When initially clean W(110) after adsorption of 1.2 Cl atoms per nm² (lateral cell area of 0.85 nm²) is calculated with r2SCAN+rVV10 (remark: from a provisional projection), the initial-state average ICOHP of the back bonds to W left unbroken, for surface W that gains 1 added Cl neighbours is -2.60 eV and the final-state average ICOHP of the unbroken back bonds to W of surface W atoms having 1 added Cl neighbours is -2.44 eV.